Simulation summary

TiO2 [P42/mnm], rutile-type structure, in shear on (110) along [001], other stresses relaxed by PBEsol (remark: not checked against measurements; in r2SCAN an instability sets in before the peak) => engineering shear strain at the peak stress 24.5 %
WC [#187], WC prototype, fully relaxed shear in the (11-22)[-1-123] slip system by RPBE (remark: not checked against measurements) => engineering shear strain at the peak stress 28 %